- anatase TiO2 with 1 Er for Ti and 1 Ta for Ti in 16 formula units, lowest arrangement found, stress-free, space group P1: r2SCAN+rVV10 (remark: not checked against measurements) average length of the bonds to titanium 1.948 Å, effective number of neighbours coordinating titanium 5.8, average length of the bonds to tantalum 1.964 Å, effective number of neighbours coordinating tantalum 6, average length of the bonds to erbium 2.144 Å, effective number of neighbours coordinating erbium 5.9
- anatase cell of 16 TiO₂ units with 3 Sb and 1 Li occupying Ti positions, lowest arrangement found, stress-free, space group C2: r2SCAN+rVV10 (remark: not checked against measurements) average length of the bonds to titanium 1.943 Å, length of the shortest bond to any titanium atom 1.811 Å, effective number of neighbours coordinating titanium 5.8, maximum Ti displacement from the ideal position 0.16 Å, average length of the bonds to antimony 1.967 Å, length of the shortest bond to any antimony atom 1.919 Å
- rutile TiO2 with 1 Bi for Ti and 1 Ta for Ti in 16 formula units, lowest arrangement found, stress-free, space group P1: r2SCAN+rVV10 (remark: not checked against measurements; the rutile cell can't hold a distortion that may lower it) average length of the bonds to titanium 1.956 Å, length of the shortest bond to any titanium atom 1.857 Å, effective number of neighbours coordinating titanium 5.8, maximum Ti displacement from the ideal position 0.15 Å, average length of the bonds to bismuth 2.244 Å, length of the shortest bond to any bismuth atom 2.217 Å
- anatase cell of 16 TiO₂ units with 1 Dy and 1 Ta occupying Ti positions, lowest arrangement found, stress-free, space group P1: r2SCAN+rVV10 (remark: not checked against measurements) average length of the bonds to titanium 1.946 Å, length of the shortest bond to any titanium atom 1.806 Å, effective number of neighbours coordinating titanium 5.8, maximum Ti displacement from the ideal position 0.17 Å, average length of the bonds to dysprosium 2.164 Å, length of the shortest bond to any dysprosium atom 2.122 Å